Simulation summary

Within PBEsol on HSE06 geometries, Nb on Zr's site next to Sr on Zr's site in monoclinic ZrO2 in P21/c (charge -2, spin 1/2, about C1 symmetry, nucleus: Zr with 7 O at 1.99 to 2.31 Å, 3.92 Å from the atom with the most spin) (remark: hardly checked against measurements for such a metal; the isotropic part is numerically unsure by about 3 MHz; the isotropic part lacks core polarization) is found to have an isotropic ⁹¹Zr hyperfine coupling a of 6.56 MHz. Within DFT-HSE06, the ($\mathrm{La_{Hf}}$ + $\mathrm{Ti_{Hf}}$) complex in ordered Hf$_{0.5}$Zr$_{0.5}$O$_2$ in Pc (polar orthorhombic phase, Hf and Zr in alternate (001) planes, charge 0, spin 1/2, about C1 symmetry, nucleus: Zr with 7 O at 2.03 to 2.24 Å, 3.21 Å from the atom with the most spin) (remark: hardly checked against measurements for such a metal; a lower, rearranged state exists; the isotropic part is numerically unsure by about 3 MHz; the isotropic part lacks core polarization) is found to have an isotropic ⁹¹Zr hyperfine coupling a of 3.47 MHz.